compound & case & functional & remark & distance from the attacked P to the double bond's O [Å] & separation between the P under attack and the incoming molecule's O [angstrom] & O–H distance (O from the molecule, H the transferred atom) [angstrom] & distance from the double bond's O to the transferred H [Å] \\
\hline
BPSG (Si₂₈B₆P₄O₇₅ model, Si:B:P = 14:3:2) & reaction P=O + H2O → P(OH)-OH of one molecule with one P=O bond, at one 1.46 Å bond picked for a low transition state, with the attacked P bonded to 4 O, and the double bond's O to 1 P, with the molecule beside it, before it reacts & r2SCAN+rVV10 & the glass is a bond-switching model & 1.46 & 2.76 & 0.99 & 2.17 \\